DFT results

TaNb₃Ni₄ (space group I4mm, tetragonal) was studied in DFT (LDA) (remark: doubtful: it includes the strain energy of another functional's geometry), where its mixing energy relative to TaNi and NbNi in the P4/nmm structure equals 0.372 meV/atom.